| formula | space group | functional | remark | formation enthalpy [eV per atom] |
|---|---|---|---|---|
| rhombohedral indium aluminum antimonide In₅AlSb₆ | R3 | MS-B86bl | doubtful: it includes the strain energy of another functional's geometry | -0.11 |
| CaPt2B2C | I4/mmm | PET-OMat-S (machine-learned potential) | - | -0.55 |
| tetragonal Mn-Sn compound Mn₃Sn | P4mm | DFT-LDA | - | 0.28 |
| orthorhombic Ba₂TaNO₃ | Cmcm | r2SCAN meta-GGA | - | -2.75 |
| ZrNbCB | P4/mmm | DFT (PBEsol) | - | -0.62 |
| orthorhombic yttrium lanthanum silicide YLaSi₂ | Pmc2₁ | SOGGA | - | -0.86 |
| Li3H2F | P-3m1 | r2SCAN+D3(BJ)+SOC | - | -1.40 |
| rhombohedral Sr-Mg-Cu compound SrMgCu₂ | R3̄m | BLYP | - | -0.26 |
| rhombohedral Ca-Pd-Ga compound Ca₂Pd₃Ga | R3̄m | AM05 | doubtful: it includes the strain energy of another functional's geometry | -0.76 |
| monoclinic ordered Mg₀.₂₅Zn₀.₇₅Se₀.₇₅Te₀.₂₅ | Cm | DFT (PBEsol) | - | -0.70 |
| tetragonal MgAg₂SiSe₄ | I4̄2m | DFT (PBEsol) | - | -0.44 |
| orthorhombic Li-Al compound LiAl₃ | Cmmm | MACE-MPA-0 (machine-learned potential) | - | -0.07 |
| monoclinic ordered Cs₀.₅K₀.₅CdAs₀.₂₅P₀.₇₅ | Cm | r2SCAN+D3(BJ)-ATM | - | -0.48 |
| CaZn2Si | R-3m | PET-MAD-S 1.6 (machine-learned potential) | - | -0.20 |
| Y2IrPdC | P4/mmm | HSE06 hybrid DFT | - | -0.84 |
| CdHg2STe2 | P3m1 | HSE06 hybrid DFT | doubtful: it includes the strain energy of another functional's geometry | -0.37 |
| rhombohedral radium palladium chloride RaPdCl₆ | R3̄m | LAK | - | -1.50 |
| tetragonal yttrium gold germanide YAu₂Ge₂ | I4/mmm | r2SCAN+rVV10 | - | -0.52 |
| hexagonal CuSiNS | P6₃mc | r2SCAN meta-GGA | - | 0.47 |
| tetragonal ordered Ti₀.₅Zr₀.₅NbSi | I4mm | DFT (PBEsol) | - | -0.70 |
| tetragonal W-Cu compound W₄Cu | I4/mmm | r2SCAN+SOC | - | 0.28 |
| tetragonal W-Ir-Ni compound WIr₂Ni | I4/mmm | r2SCAN meta-GGA | - | -0.25 |
| AlBAsSb | R3m | OFR2 | - | 0.27 |
| trigonal PbSiTeO₆ | P312 | DFT (PBEsol) | - | -1.70 |
| trigonal Ag-Cu-Al compound AgCuAl | P3̄m1 | SevenNet-0 (machine-learned potential) | - | -0.06 |
| orthorhombic Sb₂SSe₂ | Pnnm | MACE-MPA-0 (machine-learned potential) | - | -0.20 |
| orthorhombic Sr-Cu-Ni-Zn compound SrCuNiZn₂ | Cmcm | HSE06 hybrid DFT | - | -0.11 |
| monoclinic barium silver bismuth selenide BaAgBiSe₃ | P2₁/m | HSE06 hybrid DFT | - | -0.99 |
| tetragonal Pt-Zn-Cu compound Pt₂ZnCu₅ | I4/mmm | vdW-DF-cx | doubtful: it includes the strain energy of another functional's geometry | -0.22 |
| tetragonal CaPtBN | P4/nmm | DFT (PBEsol) | - | -1.06 |
| rhombohedral B₅P₂As₂Sb | R3m | HSE06 hybrid DFT | - | -0.09 |
| monoclinic ordered Si₀.₅Ge₂.₅Sb₄ | Cc | vdW-DF2 | doubtful: it includes the strain energy of another functional's geometry | 0.27 |